* amorphous InGaZnO4 (cooled at 3 K/ps), Ga atom (neighbours O at 1.82, 1.84 and 1.96 Å; H at 1.72 and 1.76 Å; nearest metal Zn at 2.89 Å; 1.66 Å from the defect) at an O vacancy holding two H (charge 0; as two H on metals; the missing O was bonded to 2 In, 1 Ga and 1 Zn; nearest metals Ga at 1.7 Å, Zn at 2.0 Å, In at 2.2 Å, In at 2.6 Å and Zn at 3.3 Å): DFT-r2SCAN (remark: not checked against measurements; a learned potential made the glass; with the core hole its sign may differ) initial-state Ga 1s binding-energy shift (relative to its element's mean in the defect-free film) 0.11 eV, initial-state Ga 1s binding-energy shift (relative to the same atom without the defect) 0.30 eV